[HSE06] NaPTeO5 (P-1, triclinic), (001)-oriented surface, top layer O, then Na, from the bulk band edges: electron affinity = 2.60 eV
[r²SCAN] RbCuO2 (Cmcm), (110) surface, ending in Rb over 2 O, from the bulk band edges: electron affinity = 2.27 eV
[HSE06] Zn2SeS (P-4m2, tetragonal), (001)-oriented surface, top layer a half layer of Zn, then S, from the bulk band edges: electron affinity = 3.31 eV
[HSE06] Ba2Pt3O8 (C2/m, monoclinic), (110)-oriented surface, top layer O, then O and Ba, from the bulk band edges: electron affinity = 1.74 eV
[r²SCAN] GaMo4Te4Se4 (F-43m), (311) surface, ending in Mo over 2 Se and Mo, from the bulk band edges: electron affinity = 3.92 eV
[HSE06] Cd2TeSe (R3m, rhombohedral), (11-20)-oriented surface, top layer Cd2TeSe, then Cd2TeSe, from the bulk band edges: electron affinity = 4.65 eV
[HSE06] Ba2SrWO6 (R-3, rhombohedral), (0001)-oriented surface, top layer a half layer of Sr, then Ba, from the bulk band edges: electron affinity = -0.38 eV
[r²SCAN] YAl7N8 (Cm, monoclinic), (021)-oriented surface, top layer Al4N3, then N, from the bulk band edges: electron affinity = 2.09 eV
[HSE06] Sr3AlO4F (I4/mcm), (112) surface, ending in half a plane of Sr4O2 over 2 O, from the bulk band edges: electron affinity = -2.27 eV
[r²SCAN] Cu9O2(PO4)4(OH)2 (P-1), (001) surface, ending in O (out of CuO) over CuO, P (out of OP), half a plane of O, half a plane of O, O (out of OP), H, Cu, Cu (out of CuO) and O, from the bulk band edges: electron affinity = 5.61 eV
[r2SCAN+rVV10] Mg3BiSb (P3m1, trigonal), (10-11)-oriented surface, top layer Mg, then Bi, from the bulk band edges: electron affinity = 3.25 eV
[r²SCAN] BaAg2GeS4 (I-42m, tetragonal), (100)-oriented surface, top layer 2 S, then BaAg2Ge, from the bulk band edges: electron affinity = 4.08 eV
[r²SCAN] Sr2Pt(OH)8 (P21/c, monoclinic), (100)-oriented surface, top layer H, then O, H and O, from the bulk band edges: electron affinity = 2.13 eV
[r2SCAN+rVV10] C10H20CaN2O8S2 (P-1), (100) surface, ending in O over H (out of OH), half a plane of H, S, C, H, O (out of OH), 2 H, O, C and H, from the bulk band edges: electron affinity = 2.54 eV
[r²SCAN] BaLaCuO2(BO3) (P4bm, tetragonal), (100)-oriented surface, top layer a half layer of O, then O, from the bulk band edges: electron affinity = 4.93 eV
[r2SCAN+rVV10] HgCdTe2 (R3m, rhombohedral), (11-20)-oriented surface, top layer HgCdTe2, then HgCdTe2, from the bulk band edges: electron affinity = 5.03 eV
[r2SCAN+rVV10] SnPO3F (P21/c), (10-2) surface, ending in F (out of OF) over O (out of OF) and O, from the bulk band edges: electron affinity = 3.29 eV
[r²SCAN] Ba2ZnGe2OS6 (P-421m), (201) surface, ending in S over S, S and Ge, from the bulk band edges: electron affinity = 3.82 eV
[HSE06] WSb2O6 (P-1, triclinic), (001)-oriented surface, top layer 4 O, then 4 Sb, from the bulk band edges: electron affinity = 5.23 eV
[HSE06] CsHSi2O5 (Pnma, orthorhombic), (010)-oriented surface, top layer a half layer of O, then a half layer of H, a half layer of O, Si, CsO, Si, 2 O, H, 2 O and Si, from the bulk band edges: electron affinity = 1.02 eV
[r²SCAN] NaNpO2(CO3) (Pmn21), (010) surface, ending in NaO2 over O, from the bulk band edges: electron affinity = 2.37 eV
[HSE06] In2O(PO4) (P-1, triclinic), (10-2)-oriented surface, top layer O, then O and O, from the bulk band edges: electron affinity = 3.70 eV
[HSE06] Sr3SiO5 (I4/mcm, tetragonal), (100)-oriented surface, top layer Sr, then 2 O, from the bulk band edges (remark: The ionisation energy lies outside the usual range, so it may be wrong): electron affinity = -3.17 eV
[r2SCAN+rVV10] BaSrTeSe (R3m), (10-14) surface, ending in BaSe over SrTe, from the bulk band edges: electron affinity = 2.50 eV